Calculated properties

formula & symmetry & case & theory & remark & result \\
\hline
c-boron nitride & - & calculated under the RTA at a temperature of 300 K & PBEsol (partly with r2SCAN force constants) + Boltzmann transport (3- and 4-phonon and isotope scattering) & - & ν at 10% cumulative κ$_{L}$ 2.6 THz; ν at 50% cumulative κ$_{L}$ 11 THz; ν at 90% cumulative κ$_{L}$ 20 THz \\
supported Sb_6 cluster on bare GaN(10$\bar{1}$0) & - & minimum-energy configuration found, non-reacted with the surface & PBEsol & the same calculation in r2SCAN+rVV10 missed its lab check; a larger cell may hold a lower, longer shape & per-atom dissociation energy of the supported cluster into isolated adatoms 1.06 eV; adatom detachment energy (one atom, final state an isolated adatom) 0.82 eV; mean adsorption energy per atom relative to free atoms (positive = exothermic) 3.48 eV; energy to split into supported clusters of 4 and 2 atoms 0.31 eV; energy to split into supported clusters of 3 and 3 atoms 1.63 eV \\
the gas-phase dissociative ionization e⁻ + NbF2Cl3 → NbFCl3 + F⁺ + 2 e⁻ & - & - & r2SCAN-D4//ωB97X-D3(BJ) & not checked against measurements & thermochemical onset at 0 K 22.52 eV \\
NiF$_{2}$ surface with (110) orientation & - & reaction Ni* + 2 F* + 2 Hacac(g) → Ni vacancy + Ni(acac)2(g) + 2 HF(g) at a top Ni atom (originally bonded to 5 F), surface area of 1.20 nm² per cell & r2SCAN+rVV10 & this method missed its lab check on which materials etch; another spin state is close in energy & energy change of the overall reaction per etched atom 3.78 eV \\
zinc-blende InP & F-43m & N migration by the vacancy mechanism, path: the lowest for long-range travel, on P's site, paired with a vacancy of P, charge +1 & r²SCAN & a rival form or path lies close; this method missed its lab check & activation volume for migration (positive when the barrier increases with pressure) 10.0 Å³; strain derivative of the migration barrier for biaxial strain in the (001) plane (tensile positive), minimum over orientations -57 meV/%; biaxial strain sensitivity of the activation energy for migration, (001) plane, tension positive, signed maximum over orientations -3 meV/%; minimum strain derivative of the migration barrier over orientations, uniaxial stress along [110] (tensile strain positive) -103 meV/%; maximum strain derivative of the migration barrier over orientations, uniaxial stress along [110] (tensile strain positive) 47 meV/% \\
zinc blende GaN with Li on 12.5% of the cation sites and Nb on 12.5% of the cation sites & - & stress-free, one quasi-random Ga36Li6Nb6N48 cell & PBEsol & not checked against measurements & ΔE vs. wurtzite (B4) -45.2 meV per formula unit \\
cubic diamond (carbon) & - & substitutional S, 1×10²⁰ cm⁻³ of defects in the +2 charge state, neglecting phonon-carrier scattering & PBEsol (partly with r2SCAN force constants) + T-matrix and Boltzmann transport & the same calculation in r2SCAN missed its lab check on dopants that give free carriers; from a small supercell, whose images affect the defect strongly & LTC at 300 K with the defect modelled solely by its mass difference ΔM 962 W m-1 K-1; lattice thermal conductivity at 300 K with defect scattering from force-constant changes only 1590 W m-1 K-1 \\
otherwise H-covered Si(001)-2×1 & - & reaction SiH2CH3* + H* → SiH2* + CH4(g) (elimination from an adsorbed fragment; the group's CH3 leaves with the other site's H) at the two atoms of one dimer (Ge-SiH2CH3 and Ge-H), 2.36 nm² cell & ωB97M-V//r2SCAN+rVV10 with a CCSD(T) cluster correction & not checked against measurements & energy barrier 2.78 eV \\
F added to a threefold-coordinated Si atom (bonded to three C) near the 4H-SiC(1$\bar{1}$00)–SiO$_{2}$ interface & - & 0.4 Å from interface 2, 4H-SiC side & r²SCAN & one site in one model; the site was built around H, so may be tight; a lower structure may be missing; not checked against measurements & energy change on passivation with the atomic chemical potential set by F$_{2}$ molecules and the Fermi level at the center of the 4H-SiC bandgap (negative if energy is released) -4.86 eV; passivation reaction energy (negative if exothermic) from HF, releasing 1/2 H2 (Fermi level at mid-gap of 4H-SiC) -2.05 eV \\
B4-type AlN with 25% of its cation sites occupied by B, columnar dopant ordering along the c axis & - & mechanically free, Al$_{36}$B$_{12}$N$_{48}$ cell, homogeneous polarity inversion along the layered hexagonal pathway & HSE06 on r2SCAN+rVV10 geometries & - & calculated E$_{gap}$ (at the transition state) 2.9 eV \\
cubic cobalt disilicide (CoSi$_{2}$) & Fm$\bar{3}$m, cubic & Ru replacing Si & r²SCAN & not checked against measurements & defect formation energy of dissolved Ru, chemical potentials fixed by bulk Ru and bulk Si 0.73 eV \\
reaction Al(CH3CH(CH2)CH3)2(CH3)* → Al(CH3CH(CH2)CH3)(CH3)* + CH3CH(CH2)CH3* on Al-terminated Al3Ti(110) & - & - & harmonic transition-state theory on optB88-vdW//rev-vdW-DF2 & the same calculation in rev-vdW-DF2 missed its lab check on barriers & base-10 logarithm of the forward reaction rate constant in s⁻¹ at 200 °C 9.5; base-10 logarithm of the forward reaction rate constant in s⁻¹ at 300 °C 10.0; base-10 logarithm of the forward reaction rate constant in s⁻¹ at 400 °C 10.3; log10 of the reverse rate constant in s⁻¹ at 300 °C, per site at unit coverages 6.4; log₁₀ of the surface reaction probability per collision from the gas phase at 300 °C -0.4 \\
perovskite-phase SrCeO$_{3}$ & - & fully relaxed Pnma, axes a$_{pc}$ ≤ b$_{pc}$ ≤ c$_{pc}$, single-domain response at 0 K and constant strain & LDA & not checked against measurements & effective dielectric constant along the a axis over a ±1 MV/cm field range 31.0; field-induced polarization along a at 1 MV/cm 2.66 μC cm⁻²; ESD at 1 MV/cm along a 1.33 J/cm³ \\
H interstitial in 4:1:1 (In:Ga:Zn) amorphous In-Ga-Zn oxide & - & model 7 (174 atoms/cell), Fermi level at E$_{C}$, reservoir ½H$_{2}$ & HSE06 & a learned potential made the glass; the activation energy is too high, to judge by measurements; corrected for the glass's own relaxation & formation energy of the most stable site plus percolation barrier for migration, charge +1 -0.12 eV \\
(11$\bar{2}$2)[1$\bar{1}$00] symmetric tilt grain boundary in hcp Re & - & - & r²SCAN & not checked against measurements & W$_{sep}$ referenced to bulk-cut surfaces after relaxation 6.84 J/m^2; W$_{sep}$ (perfect crystal, cleaved on the boundary planes) 7.42 J/m^2 \\
amorphous multicomponent oxide with In, Ga and Zn cations in a mole ratio of 2:1:3 & - & O atom (bonded to 3 In and 1 Zn; 2.87 Å from the defect) at an O vacancy holding two H (charge +2; as one H on metal and a hydroxyl; the missing O was bonded to 1 In and 2 Zn; nearest metals Zn at 1.9 Å, In at 2.2 Å, Zn at 2.4 Å, In at 3.1 Å and Zn at 3.6 Å) & r²SCAN & not checked against measurements; a learned potential made the glass; without the cell's charged background, about 0.2 eV higher per unit of positive charge; with the core hole its sign may differ & O 1s BE shift (initial state only) vs. mean O BE of the defect-free film 0.24 eV; initial-state contribution to the O 1s binding energy shift, referenced to the same atom with no defect present 0.30 eV \\
the reaction Rh(CH2CHCH2)(CO)2* + O* → Rh(CH2CHCH2)(CO)* + CO2* on Rh(111) & - & - & harmonic transition-state theory on RPBE//rev-vdW-DF2 & the path may rise further; only an estimate, as no saddle converged & common logarithm of the rate constant of the forward reaction in s⁻¹ per site, at 200 °C and unit coverages -5.7; common logarithm of the rate constant of the forward reaction in s⁻¹ per site, at 300 °C and unit coverages -2.4; common logarithm of the rate constant of the forward reaction in s⁻¹ per site, at 400 °C and unit coverages -0.1; log10 of the reverse rate constant in s⁻¹ at 300 °C, per site at unit coverages -2.7 \\
m-ZrO$_{2}$($\bar{1}$11) hydroxylated with 4.5 bridging OH nm⁻² & - & reaction O-H* + Ru(tmm)(CO)3 → O-Ru(CO)3(tmm·H)* (Ru(tmm)(CO)3 = tricarbonyl(trimethylenemethane)ruthenium) at a full inhibitor layer of acetylacetone (enol) (bound by Hacac + OH* → C5H7O2* + H2O; 3.0 per nm²), less one molecule per cell,, 1.33 nm² supercell, gas pressure 10 Pa & transition-state theory on ωB97M-V//r2SCAN+rVV10 & not checked against measurements; the product can fall back, so it assumes a further step that takes 1 s; the reference layer relaxed to a lower form; with estimated vibrations & log10 of the net rate per site in s⁻¹ at 150 °C, ignoring competing reactions -15.0; log10 of the net rate per site in s⁻¹ at 250 °C, ignoring competing reactions -14.7; log10 of the net rate per site in s⁻¹ at 350 °C, ignoring competing reactions -14.5 \\
2H-aluminium nitride & - & Au replacing Al, 1×10²⁰ cm⁻³ of defects in the -2 charge state, neglecting phonon-carrier scattering & PBEsol (partly with r2SCAN force constants) + T-matrix and Boltzmann transport & the same calculation in r2SCAN missed its lab check on dopants that give free carriers; the defect's scattering is probably a little low; may not be converged in the phonon mesh; from a small supercell, whose images affect the defect strongly; rough, as an atom is too loosely held to be harmonic & phonon thermal conductivity normal to the c-axis at 300 K 111 W m-1 K-1; κ$_{L}$ ∥ c at 300 K 108 W m-1 K-1 \\
hexagonal titanium (Ti) & P6$_{3}$/mmc, hexagonal & P substituting for Ti at the unstable stacking fault for 1/3[$\bar{1}$2$\bar{1}$0] slip on (10$\bar{1}$0) & RPBE on r2SCAN geometries & not checked against measurements; the reference site may not be converged & segregation energy at the site closest to the fault plane (negative = bound) 0.356 eV; segregation energy at the lowest-energy site near the fault (negative = bound) -0.389 eV \\
amorphous multicomponent oxide with In, Ga and Zn cations in a mole ratio of 1:1:4 & - & Zn atom (bonded to 4 O at 1.88 to 2.04 Å), undefected host, quenched structure no. 2 & r²SCAN & such values missed their lab check; a learned potential made the glass & QCC C_Q for Zn-67 32.1 MHz; EFG asymmetry parameter η 0.38 \\
clean (110) surface of NiAl & - & surface Al atom (bonded to 6 Ni and 3 Al, and to Cl of the adsorbate; 0.1 Å above the adsorbate-free surface's top heavy atom) beside intact adsorbed MoOCl4, 1.08 nm⁻² coverage & PBEsol ΔSCF on r2SCAN+rVV10 geometries & its lab check passed, but had no case like this; may be in another magnetic state; at best metastable, as a reacted form is lower & Al 2p3/2 binding energy shift relative to the substrate peak 0.39 eV \\
the transition state of the gas-phase reaction Ru(C6H6) + Si(OH)4 → RuH(OSi(OH)3)(C6H6) & - & triplet path; second reactant: a molecular model of a silanol, in a model with no Si-H; surface modeled: silica & ωB97X-D3(BJ) & another of the model's groups binds in the highest saddle, which may lie too low & breaking H–O bond length 1.40 Å; H-O Mayer bond order (breaking bond) 0.30; r(Ru–H) for the bond being formed 1.63 Å; Mayer bond order of the incipient Ru···H bond 0.60; r(Ru–O) for the bond being formed 2.10 Å; Mayer bond order of the incipient Ru···O bond 0.43 \\
conversion of [Co(C$_{2}$H$_{7}$NO)(H$_{2}$O)$_{4}$]²⁺ to [Co(C$_{2}$H$_{7}$NO)$_{2}$(H$_{2}$O)$_{2}$]²⁺ in water with uptake of one C$_{2}$H$_{7}$NO and loss of 2 H$_{2}$O & - & ligand, in any protonation state: ethanolamine & ωB97M-V/SMD//B3LYP-D4 with no outer waters & this method missed its lab check; the method's mean absolute error on like measurements is 8.1 log units & binding constant expressed as log10 K at 25 °C 5.8; standard Gibbs free energy of reaction at 25 °C -33.1 kJ/mol \\
amorphous SiO2 with 4.1 OH per nm² & - & reaction [C2H3O2]* + AlMe2(OiPr) → Me* + [C2H3O2]AlMe(OiPr) (AlMe2(OiPr) = isopropoxodimethylaluminium) at a full inhibitor layer of acetic acid (bound by AcOH + OH* → C2H3O2* + H2O; 3.4 per nm²), less one molecule per cell,, 1.45 nm² cell, gas at 10 Pa & transition-state theory on r2SCAN+rVV10 & not checked against measurements; a higher saddle may lie on the way; an unconfirmed saddle; one patch of a glass that a learned potential made; the slab has a lower form; with estimated vibrations & log10 of the prefactor of the reaction from the adsorbed state in s⁻¹ at 250 °C 13.1; log10 of the forward rate constant from the adsorbed state (s⁻¹) at 250 °C -1.7 \\
process PtI$_{4}$(g) + e⁻ → PtI$_{3}$⁺(g, rearranged) + I(g) + 2e⁻ & - & - & r2SCAN-D4//ωB97X-D3(BJ) & not checked against measurements; a ground state's spin is unsure & thermochemical onset at 0 K 10.10 eV \\
dissociation of adsorbed SiBr$_{2}$CH$_{3}$ into SiBrCH$_{3}$* and Br* on Si-terminated t-MoSi$_{2}$(112) (tetragonal) & - & - & rev-vdW-DF2 & this method missed its lab check & activation energy (E$_{a}$) relative to the adsorbed reactant state 0.49 eV \\
amorphous multicomponent oxide with In, Ga and Zn cations in a mole ratio of 1:1:2 & - & O atom (bonded to 2 In and 2 Zn; 3.29 Å from the defect) at interstitial H (charge +1; as a hydroxyl; nearest metals Zn at 2.3 Å, In at 2.6 Å, In at 2.8 Å, Ga at 2.8 Å and Zn at 3.3 Å) & r²SCAN & such values missed their lab check; a learned potential made the glass & ¹⁷O C_Q 2.60 MHz; EFG asymmetry parameter η 0.78 \\
saddle point for gas-phase formation of Si$_{2}$H$_{6}$ from SiH$_{4}$ and SiH$_{2}$ by insertion & - & reaction path with 2S+1 = 1 & ωB97X-D3(BJ) & - & imag. freq. (abs. value) 212 cm^-1; Hirshfeld partial charge summed over the first reactant's atoms 0.15 e \\
polar orthorhombic (Pca21) Hf0.5Zr0.5O2 with Ca on 3.12% of the cation sites and compensating vacancies on 1.56% of the O sites & - & (001) film at -3% biaxial strain, one quasi-random Zr16Hf15CaO63 cell, single domain, axis 1 the long one and 3 along the polarization as counted from fluorite & LDA & not checked against measurements & C11 457 GPa; C22 388 GPa; C33 439 GPa; C23 166 GPa; C13 169 GPa; C12 239 GPa \\
Ru(CH2CHCHCH) adsorbed on Ru(10-15) & - & - & rev-vdW-DF2 & - & minimum Ru(ads)-Ru(surf) bond distance 2.47 Å; shortest C–Ru bond length between adsorbate and surface 2.15 Å; length of the Ru–C bond in the adsorbed state 2.06 Å; C–C bond length in the adsorbate 1.44 Å \\
gaseous GaMe(NCO) & - & name: (isocyanato)(methyl)gallium & binary-encounter-Bethe (BEB) theory on Hartree-Fock orbitals with an ωB97M-V threshold & not checked against measurements & peak value of the total electron ionisation cross-section Q$_{ion}$ 9.88 Å²; position of the maximum in the electron ionisation cross-section 83 eV \\